Calculated properties

| Crystal | System | Method | Remark | Result |
|---|---|---|---|---|
| Pd at the coincidence-site interface formed by Cu(111) and wurtzite-type AlN(000-1) with N termination | solute on an Cu site 3.0 Å from the interface, one per 0.72 nm², 13:9 cell match, 13.9° rotation, AlN strain -2.2% and -2.2% | DFT (r2SCAN) | not checked against measurements; an idealized interface, with no sites tried inside the AlN; the cell's two interfaces act on each other across the thin layer | ΔE_seg (bulk Cu substitutional reference, negative = exothermic segregation) 0.02 eV |
| S at the coincidence interface of Cu(111) with two sheets of 2H-MoS2 | substitutional at the Cu site under greatest compression, 1.04 nm² per solute, 19:12 supercell matching, rotation 6.6°, in-plane strain in MoS2 of -0.2% and -0.2% | r²SCAN+rVV10 | not checked against measurements; an idealized interface, with no sites tried inside the MoS2 | ΔE_seg (bulk Cu substitutional reference, negative = exothermic segregation) 0.13 eV |
| Pt at the coincidence interface of Cu(111) with Ta-terminated trigonal Ta2N(0001) | substituting on the most compressed Cu site, one solute atom per 0.72 nm², matched at 13:9 surface cells, rotated by 13.9°, Ta2N strained by -1.2% and -1.2% | DFT (r2SCAN) | not checked against measurements; an idealized interface, with no sites tried inside the Ta2N; the solute relaxes over 1 Å off that site | ΔE_seg (bulk Cu substitutional reference, negative = exothermic segregation) 0.18 eV |
| P at the Σ13 (320)[001] STGB in fcc Cu | one segregated atom for every 0.69 nm² of boundary | DFT (r2SCAN) | this method missed its lab check | solute segregation energy to the lowest-energy site from a substitutional site in bulk Cu (negative if bound) -0.80 eV |
| Br solute atom at a CSL interface of Cu(111) and Ru(0001) | one impurity atom per 0.72 nm², near-coincidence match of 13:12 surface cells, in-plane rotation 16.1°, misfit accommodated by straining the ruthenium -2.7% and -2.7% | DFT (r2SCAN) | not checked against measurements; an idealized interface, with no sites tried inside the Ru | solute segregation energy to the lowest-energy site from a substitutional site in bulk Cu (negative if bound) -0.43 eV |
| V at the Cu(111)/TiN(111) coincidence interface with Ti-terminated TiN | one impurity atom per 0.66 nm², near-coincidence match of 4:3 surface cells, in-plane rotation 30°, misfit accommodated by straining TiN -2.4% and -2.4% | DFT (r2SCAN) | not checked against measurements; an idealized interface, with no sites tried inside the TiN | solute segregation energy to the lowest-energy site from a substitutional site in bulk Cu (negative if bound) -0.43 eV |
| Mg at the Cu/rock-salt TaN coincidence interface (Cu(111) ∥ TaN(111), Ta-terminated) | one impurity atom per 0.72 nm², near-coincidence match of 13:9 surface cells, in-plane rotation 13.9°, misfit accommodated by straining TaN -2.3% and -2.3% | DFT (PBEsol) | not checked against measurements; an idealized interface, with no sites tried inside the TaN; the partner has distorted | solute segregation energy to the lowest-energy site from a substitutional site in bulk Cu (negative if bound) -0.14 eV |
| Sc at the coincidence interface of Cu(111) with β-Si3N4(0001) | substituting for Cu 0.2 Å from the interface plane, one solute atom per 0.50 nm², matched at 9:1 surface cells, rotated by 0°, Si3N4 strained by -0.3% and -0.3% | DFT (r2SCAN) | not checked against measurements; an idealized interface, with no sites tried inside the Si3N4 | ΔE_seg (bulk Cu substitutional reference, negative = exothermic segregation) -1.54 eV |